Computed values

Q: What does r2SCAN with HSE06 band edges give for antisite lithium on the potassium sublattice in K2LiAlP2 [Ibam]?
A: The (0/−) defect level above the top of the valence band is 2.50 eV and the (0/−) defect level below the bottom of the conduction band is 0.14 eV.

Task: estimate the HSE06 on a learned potential's paths result for Mg migration by the vacancy mechanism in MgCdTe2 [R3m] (charge: 2, path: the easiest).
Answer: diffusion energy barrier 0.82 eV

Task: estimate the HSE06 hybrid DFT result for the (010) face of gamma-cupric molybdate [P-1] (O-terminated, with MoO, Cu, O, O and O beneath, from the bulk band edges).
Answer: ionization potential 8.30 eV

Q: What does HSE06 hybrid DFT give for Cl on C's site next to interstitial N in 4H-SiC [P63mc] (remark: Cl_C–N_i(+2) is lower with its parts further apart; shallow levels aren't counted)?
A: The highest thermodynamically stable charge state is 2 e.

Q: What does r2SCAN+U give for a neutral missing fluorine atom in Ruddlesden–Popper Sr2FeO3F (in the fluorine-rich limit) (remark: ends as O on F's site beside a vacancy of O)?
A: The total magnetic moment change ΔM is 1 μB.

Q: What does HSE06 hybrid DFT give for phosphorus on the germanium site complexed with a missing oxygen atom in α-quartz germanium oxide [P3_121] (remark: P_Ge–v_O(+3) has rearranged away from the named sites; P_Ge–v_O(+3) may not be converged)?
A: The Eb for P_Ge^• + v_O^•• -> (P_Ge–v_O)^••• (energy released on pairing) is -0.97 eV.

Task: estimate the r2SCAN meta-GGA result for the (001) face of La6PtAg5 [Cmmm] (terminated by half a plane of Ag, with 3 La beneath).
Answer: E_vac − EF 3.50 eV

Q: What does r2SCAN+rVV10 with HSE06 band edges give for a missing magnesium atom in ordered Mg0.5Zn0.5Te [P-4m2] (in the growth regime where the defect forms most readily) (remark: further charges may be stable)?
A: The charge-state 0 formation energy (EF at the VB maximum) is 2.12 eV, the charge-state -1 formation energy (EF at the VB maximum) is 2.51 eV and the charge-state -2 formation energy (EF at the VB maximum) is 3.63 eV.

Task: estimate the DD-RSH-CAM result for interstitial H in Ga8SbAs7 [F-43m].
Answer: (+/−) defect level above the top of the valence band 0.80 eV and (+/−) defect level below the bottom of the conduction band 0.22 eV

Task: estimate the r2SCAN with HSE06 band edges result for erbium on the magnesium site in MgBeSe2 [I-42d] (remark: further charges may be stable).
Answer: 0–0 transition energy for hole capture starting from charge state 0 3.09 eV, lattice reorganization energy λ (h⁺ capture, initial q = 0) 0.23 eV, average phonon energy for hole capture in charge state 0 41 meV, lower bound on the HR factor for hole capture at charge 0 5.7, classical hole capture barrier (q = 0) 8.69 eV and emission maximum assuming radiative hole capture by a center of charge 0 2.85 eV

Q: What does HSE06 hybrid DFT give for antisite vanadium on the sodium sublattice in NaVO2F2 [P2_1]?
A: The (4+/3+) defect level above the top of the valence band is 0.64 eV, the (4+/3+) defect level below the bottom of the conduction band is 3.22 eV, the (3+/2+) defect level above the top of the valence band is 2.14 eV and the (3+/2+) defect level below the bottom of the conduction band is 1.72 eV.

Task: estimate the r2SCAN+rVV10 result for the (010) face of Rb2AgVS4 [Fddd] (terminated by 2 S, with Rb2AgV beneath).
Answer: surface relaxation Δz of the outer S atoms (relative to the slab center, outward positive) -0.20 Å

Task: estimate the r2SCAN with HSE06 band edges result for antisite selenium on the aluminum sublattice in defect chalcopyrite zinc aluminum selenide (Wyckoff site 2b, x = 0, y = 0, z = 0.5) (remark: further charges may be stable).
Answer: (2−/3−) defect level above the top of the valence band 2.86 eV and (2−/3−) defect level below the bottom of the conduction band 0.44 eV

Q: What does r2SCAN+rVV10 give for the (01-18) face of Sn3Se4 [R-3m] (Sn-terminated, with Se beneath)?
A: The azimuthally averaged tensile surface stress is 0.2 N/m.

Q: What does r2SCAN with HSE06 band edges give for the hydrogen interstitial in Li3SmSb2 [P-3m1] (in the growth regime where the defect forms most readily)?
A: The E_form (EF at midgap) is 1.40 eV.

Q: What does r2SCAN with HSE06 band edges give for neodymium on the tin site in BaSn2O3 [C2/c] (in the growth regime where the defect forms most readily) (remark: further charges may be stable)?
A: The E_form (EF at midgap) is 1.40 eV.